Simulation summary

When S on the Se site (SSe) (site 4 of 7) in ordered HfSe1.75Te0.25 (space group Pm, monoclinic) (1-in-14 replacement) is calculated with PBE+D3(BJ), the ΔE_sub is -0.51 eV.
We ran PBE+D3 on I on the S site (IS) (site 3 of 5) in ordered CdS0.625Se0.375 (space group P3m1, trigonal) (1-in-15 replacement) (remark: doubtful: it includes the strain energy of another functional's geometry) and found that its ΔE_sub is 0.98 eV.